Computed values

optB88-vdW//rev-vdW-DF2 predicts that the reaction Ni(CH3N(CH3)CH2C(CH3)O)* → Ni* + CH3N(CH3)CH2C(CH3)O* on Ni/Si-terminated NiSi(010) (axes b < a < c) (remark: this method puts whole depositions too far uphill) has a reaction energy (each species adsorbed separately) of -0.19 eV.

rev-vdW-DF2//r²SCAN+rVV10 gives the etch step (*Si)3SiF + Br(g) → (*Si)2SiBrF + *Si• (Br• breaking the Si-Si back bond) on Si(111) whose top-layer Si atoms each carry one F (1.15 nm² supercell) (remark: not checked against measurements; its electronic state is in doubt; without the halogen atom's spin-orbit coupling) a reaction energy (from the separated reactants to the product) of -1.16 eV.